Computed values

| crystal | symmetry | method | remark | highest phonon wavenumber at q = 0 (without LO–TO splitting) [cm⁻¹] |
|---|---|---|---|---|
| Lu2SnSe | #166 | PET-OMat-S (machine-learned potential) | without LO-TO splitting | 164 |